Computed values

AlPtRuTi [I$\bar{4}$m2, #119]
functional: PET-OMat-S (machine-learned potential)
maximum zone-centre phonon frequency ω$_{max}$ of the modelled cell: 369.2 1/cm

MgCa$_{2}$Se$_{3}$ [Cc, #9]
functional: r²SCAN
maximum zone-centre phonon frequency ω$_{max}$ of the modelled cell: 271.4 1/cm
excess enthalpy over a mechanical mixture of F$\bar{4}$3m MgSe and F$\bar{4}$3m CaSe: 16.92 meV atom⁻¹

InCl$_{2}$Br [C2/m, #12]
functional: r2SCAN+D3(BJ)
maximum zone-centre phonon frequency ω$_{max}$ of the modelled cell: 282.0 1/cm

Bi3SbS4F4 [Pm]
functional: r2SCAN+D3(BJ)
maximum zone-centre phonon frequency ω$_{max}$ of the modelled cell: 345.2 1/cm

cadmium selenide [P3$_{2}$21, #154], at the lattice parameters of HgSe
functional: HSE06+D3
maximum zone-centre phonon frequency ω$_{max}$ of the modelled cell: 179.1 1/cm

Ga$_{3}$Cs$_{3}$SbAs$_{2}$H$_{3}$ [R3, #146]
functional: HSE
maximum zone-centre phonon frequency ω$_{max}$ of the modelled cell: 1631 1/cm
excess enthalpy over a mechanical mixture of P3m1 CsGaSbH and P3m1 CsGaAsH: 1.847 meV atom⁻¹

lanthanum tantalate [I4$_{1}$/amd, #141]
functional: r²SCAN
maximum zone-centre phonon frequency ω$_{max}$ of the modelled cell: 900.9 1/cm

PbSbO$_{2}$Cl [Cmcm, #63]
functional: GGA-PBEsol
maximum zone-centre phonon frequency ω$_{max}$ of the modelled cell: 558.5 1/cm

CdAgCuSiSe$_{2}$Te$_{2}$ [P1, #1]
functional: HSE
maximum zone-centre phonon frequency ω$_{max}$ of the modelled cell: 398.4 1/cm
excess enthalpy over a mechanical mixture of C2 Cu$_{2}$CdSiSe$_{2}$Te$_{2}$ and C2 Ag$_{2}$CdSiSe$_{2}$Te$_{2}$: 2.427 meV atom⁻¹

SrCu2O3 [Cmmm], at 15 GPa
functional: SevenNet-l3i5 (machine-learned potential)
maximum zone-centre phonon frequency ω$_{max}$ of the modelled cell: 664.3 1/cm

PtCs$_{2}$H$_{2}$ [I4/mmm, #139]
functional: LDA
maximum zone-centre phonon frequency ω$_{max}$ of the modelled cell: 2047 1/cm

Sn$_{3}$PbTeSe$_{3}$ [Amm2, #38]
functional: GGA-PBEsol
remark: doubtful: the cells may differ in a second way, such as a distortion that only some of them made, so their differences needn't come from the stated change
maximum zone-centre phonon frequency ω$_{max}$ of the modelled cell: 142.2 1/cm
excess enthalpy over a mechanical mixture of Cmmm PbSn$_{3}$Te$_{4}$ and Cmmm PbSn$_{3}$Se$_{4}$: 13.83 meV atom⁻¹

Rb$_{5}$CsOTe$_{2}$ [Cm, #8]
functional: r²SCAN
maximum zone-centre phonon frequency ω$_{max}$ of the modelled cell: 258.0 1/cm
excess enthalpy over a mechanical mixture of P$\bar{3}$m1 Cs$_{6}$OTe$_{2}$ and P$\bar{3}$m1 Rb$_{6}$OTe$_{2}$: 3.755 meV atom⁻¹

Mg$_{4}$Sr$_{4}$SiGe$_{3}$ [Pm, #6]
functional: r²SCAN
maximum zone-centre phonon frequency ω$_{max}$ of the modelled cell: 266.5 1/cm
excess enthalpy over a mechanical mixture of Pnma SrMgSi and Pnma SrMgGe: 0.027 meV atom⁻¹

InVF$_{3}$ [Pm$\bar{3}$m, #221], (111) in-plane biaxial strain of -3%, no out-of-plane cell relaxation
functional: r²SCAN
maximum zone-centre phonon frequency ω$_{max}$ of the modelled cell: 547.7 1/cm
maximum spin magnetic moment on a single atom: 2.368 μ_B
energy relative to the unstrained structure: 15.16 meV atom⁻¹
average in-plane stress (tensile positive): -5.948 GPa

Zn$_{2}$Pt$_{3}$Nb [P4/mmm, #123]
functional: PET-MAD-S 1.6 (machine-learned potential)
maximum zone-centre phonon frequency ω$_{max}$ of the modelled cell: 233.8 1/cm